First-principles data

[r2SCAN+rVV10] Ta3CrMo2 in P4/mmm: mean density of states in a window of roughly ±0.2 eV centred on EF = 0.813 states/eV per atom
[PET-OMAD-S+D3(BJ) (machine-learned potential)] Al4AsSb3 in No. 4: arithmetic mean of the Voigt and Reuss shear moduli = 25.92 GPa, VRH Young's modulus = 67.63 GPa, maximum phonon frequency at Γ (simulation cell) = 327.9 cm-1, formation energy referenced to the Pa-3 phases of AlAs and AlSb = 11.47 meV/atom, νH = 0.305, theoretical Vickers hardness (Hv, empirical model) = 3.913 GPa
[r2SCAN+SOC] AuCuIn4 in P4/mmm: atomic volume = 22.1 Å³ per atom
[hybrid DFT (HSE06)] AsBN4Si in No. 146: ρ = 3.147 g/cm3, mean nearest-neighbour distance = 1.523 Å, cell length a = 4.688 Å, c-axis lattice parameter = 14.13 Å, avg. NN distance at the As site (4 neighbors) = 1.765 Å
[DFT-PBEsol] MoNb2W in No. 47: atomic volume = 16.3 Å³ per atom
[hybrid DFT (HSE06)] CsH2SI in Pmma (remark: doubtful: it relaxed to a cell whose proportions differ from the given one's by over 8%): computed energy gap = 4.80 eV
[DFT (r2SCAN)] GeSSn2Te2 in No. 156: cell length a = 4.251 Å, c-axis lattice parameter = 11.06 Å, ρ = 5.731 g/cm3, mean nearest-neighbour distance = 2.861 Å, minimum distance from S to its nearest neighbors = 2.748 Å, maximum first-shell bond length around sulfur = 3.119 Å
[MACE-MPA-0+D3(BJ) (machine-learned potential)] Ca2Ge3O10Si in No. 2: bulk modulus B0 = 134 GPa
[PET-OMat-S (machine-learned potential)] Ga3In3NPSb4 in No. 25: maximum phonon frequency at Γ (simulation cell) = 472.9 cm-1
[DFT (r2SCAN)] V2MoPd in P4/nmm: ΔEf = -0.18 eV/atom
[DFT (r2SCAN)] Ta4Cr3 in P6/mmm, +2.4% uniaxial strain along [0001]: mean ε_trans = -0.543 %
[DFT-PBEsol] In3N2P in No. 156, +1% uniaxial strain parallel to [11-20] (remark: without LO-TO splitting): top zone-centre optical mode = 531 cm-1